DFT results

Formula	Symmetry	Case	Method	E_surf [J/m2]
Co2AlO4	Imma	(211) surface	r²SCAN	1.85